DFT results

Q: What does r2SCAN with HSE06 band edges give for F on O's site in RbNa2BO3 [Pmmn] (site 2b at 0.25 0.75 0.96, in the growth that favours it most)?
A: The ΔHf (EF = E_VBM + Eg/2) is 0.83 eV.

Task: estimate the HSE06 hybrid DFT result for the (112) surface of tetragonal Rb2TeI6 [P4/mnc] (half a plane of I termination above half a plane of I and I, from the bulk band edges).
Answer: valence band maximum below the vacuum level 6.37 eV